Computed values

r²SCAN run on monoclinic VRu3 (C2/m) finished: net magnetization = 0.00 μB per atom
r2SCAN+rVV10 run on rhombohedral Cs2Li6HfTe6 (R-3) finished: net magnetization = 0.00 μB per atom
HSE run on tetragonal Bi2MgO4 (P42/mbc) finished: net magnetization = 0.00 μB per atom
r2SCAN+U run on layered lithium iron(III) oxide finished: net magnetization = 0.00 μB per atom
PBE0 run on tetragonal gallium tantalate (I41md) finished: net magnetization = 0.00 μB per atom
BEEF-vdW run on Li3La3RuPd2 (P-62m) finished: net magnetization = 0.00 μB per atom
r²SCAN run on triclinic Ag31Cu15Hg2(PO4)16 (P1) (remark: the magnetic order is undecided) finished: net magnetization = 0.00 μB per atom
HSE06+D3 run on PbSnS2 (P21/c) finished: net magnetization = 0.00 μB per atom
r²SCAN run on tetragonal Ba2HfNb4O9 (P4/mmm) finished: net magnetization = 0.00 μB per atom
r²SCAN run on monoclinic AlZr3Si2Se3 (P21/m) finished: net magnetization = 0.00 μB per atom
r2SCANh run on triclinic La7ThTa7SiO32 (P1) finished: net magnetization = 0.00 μB per atom
r2SCAN+U run on monoclinic CoFeSi2O6 (P21/c) finished: net magnetization = 0.00 μB per atom